First-principles data

We ran ωB97X-D3(BJ) on gaseous W(CO)5(SMe2)⁺ (doublet, cation of: pentacarbonyl(dimethyl sulfide)tungsten) and found that its largest carbon–tungsten–sulfur bond angle is 178 degrees.